First-principles data

MnMgCl4 in P2/m / M11 / largest on-site spin moment: 4.775 Bohr magnetons
FeCaF5 in Immm / DFT (PBEsol) (remark: doubtful: it relaxed to a cell whose proportions differ from the given one's by over 8%) / largest on-site spin moment: 3.836 Bohr magnetons
GaVF3 in Pm-3m, +2% equibiaxial strain in (001), other strain components zero / HSE06 hybrid DFT / largest on-site spin moment: 2.429 Bohr magnetons / E(ε) − E(0): 6.270 meV/atom / half-trace of the in-plane stress tensor (compression negative): 3.329 GPa
barium iron tantalate in P4/mmm, constrained to the Sr2FeTaO6 lattice / r2SCAN meta-GGA (remark: doubtful: the k-mesh, or the interpolation on it, may be too coarse) / largest on-site spin moment: 3.961 Bohr magnetons
CuZn7O8 in P4/mmm / DFT (PBEsol) (remark: doubtful: two programs disagree under PBEsol) / largest on-site spin moment: 0.278 Bohr magnetons
CrGaF6 in R-3 / mBJ / largest on-site spin moment: 2.754 Bohr magnetons
GaNiLa2O6 in C2/m, ferromagnetic / GAM / largest on-site spin moment: 0.762 Bohr magnetons
FeBi2PbO6 in R3 / HSE06 hybrid DFT / largest on-site spin moment: 2.026 Bohr magnetons